DFT results

Compound  Space group  Case  Functional  Result  lab value
NaCl-type ZrSe  -  -  DFT-r2SCAN  density 6.89 g/cm^3; cohesive energy 5.27 eV atom⁻¹; density of states at the Fermi level 0.77 per eV per atom  -
dehydroxylated pyrophyllite (Al2Si4O11)  -  -  r2SCAN+rVV10  density 2.62 g/cm^3; E_compound − E_competing phases 55 meV per atom; cohesive energy 6.52 eV atom⁻¹  -
alpha-yttrium fluorosulfide  -  -  DFT-r2SCAN  density 4.78 g/cm^3; E_compound − E_competing phases -17 meV per atom; cohesive energy 6.00 eV atom⁻¹  density = 4.79 g/cm³ (tetragonal PbFCl type, X-ray density)
K2ZnTe2  P-4m2  -  DFT-r2SCAN  density 3.98 g/cm^3; E_compound − E_competing phases 110 meV per atom; cohesive energy 2.48 eV atom⁻¹  -
Ge4P3H7  P1, triclinic  -  DFT-r2SCAN  density 2.62 g/cm^3; E_compound − E_competing phases 45 meV per atom; cohesive energy 2.98 eV atom⁻¹  -
Mg3Fe2H14  P-4, tetragonal  non-spin-polarized  DFT-r2SCAN  density 2.30 g/cm^3; cohesive energy 2.61 eV atom⁻¹  -
SrRu6BAs3  P-6m2, hexagonal  -  DFT-PBE  density 9.30 g/cm^3; E_compound − E_competing phases 240 meV per atom; cohesive energy 5.38 eV atom⁻¹; density of states at the Fermi level 1.00 per eV per atom  -
AlB2-type calcium diboride  -  -  DFT-r2SCAN  density 2.80 g/cm^3; E_compound − E_competing phases 181 meV per atom; cohesive energy 5.03 eV atom⁻¹; density of states at the Fermi level 0.29 per eV per atom  -
Ta2Si4C7  P-3m1, trigonal  -  DFT-PBE  density 6.53 g/cm^3; E_compound − E_competing phases 261 meV per atom; cohesive energy 6.93 eV atom⁻¹; density of states at the Fermi level 0.17 per eV per atom  -
Hf6Ru3Au4Sn7  R3, rhombohedral  -  DFT-r2SCAN  density 10.97 g/cm^3; E_compound − E_competing phases 63 meV per atom; cohesive energy 5.12 eV atom⁻¹; density of states at the Fermi level 0.60 per eV per atom  -
RbHSO4·H2O  P1, triclinic  -  rev-vdW-DF2  density 2.63 g/cm^3; E_compound − E_competing phases 12 meV per atom  -
Sr2TiVO6  P4/mmm, tetragonal  -  DFT-r2SCAN  density 5.28 g/cm^3; E_compound − E_competing phases 5 meV per atom; cohesive energy 6.24 eV atom⁻¹; density of states at the Fermi level 0.15 per eV per atom  -